Simulation summary

ωB97M-V/SMD//B3LYP-D4 with no outer waters predicts that Ni(C2H5O7P2)(H2O)4⁻ (aq) (octahedral, triplet, ligand bound by 2 phosphoryl O, protonated at alcohol O and phosphoryl O; ligand, in any protonation state: 1-hydroxyethane-1,1-diphosphonate) has a lowest Wiberg bond order from Ni to the ligand's phosphoryl O of 0.18, a highest Wiberg bond order from Ni to the ligand's phosphoryl O of 0.21, a min. Ni–O(aqua) Wiberg bond order (WBO) of 0.14 and a largest Wiberg index between nickel and any aqua ligand of 0.17.